Computed values

* the reaction Mo(N(CH3)2)4* → Mo(N(CH3)2)3* + N(CH3)2* on Mo(110) precovered with 3.4 N(CH3)2 per nm², 1.75 nm² cell: harmonic transition-state theory on optB88-vdW//rev-vdW-DF2 (remark: the same calculation in rev-vdW-DF2 missed its lab check on clean surfaces' barriers; may be too fast, as any rise to the separated fragments isn't counted) log10 of the forward rate constant in s⁻¹ at 200 °C 9.0, log10 of the forward rate constant in s⁻¹ at 300 °C 9.7, log10 of the forward rate constant in s⁻¹ at 400 °C 10.2, log10 of the probability of reaction per impinging gas molecule at 300 °C, provided the layer does not block it -6.1
* dissociation step *CH2C(C)C(C)CH → *CH2CC + *CHCC on the (10-11) facet of Ru: harmonic transition-state theory on RPBE//rev-vdW-DF2 log10 of the forward rate constant in s⁻¹ at 200 °C 5.0, log10 of the forward rate constant in s⁻¹ at 300 °C 6.5, log10 of the forward rate constant in s⁻¹ at 400 °C 7.6, base-10 logarithm of the per-site reverse rate constant in s⁻¹ at 300 °C and unit coverages 2.9